DFT results

WC run on LuAgSn intermetallic (P-62m, no. 189), substitutional gold on the silver site (Au_{Ag}), 16.7% Au doping finished: average DOS within approximately ±0.4 eV of the Fermi level = 0.197 states/eV per atom
r2SCAN+D3(BJ)-ATM run on HfPt4Se9Te (P3m1, no. 156), neutral selenium vacancy defect (v_{Se}) (site 1 of 9), 45 atoms per supercell finished: average DOS within approximately ±0.4 eV of the Fermi level = 0.216 states/eV per atom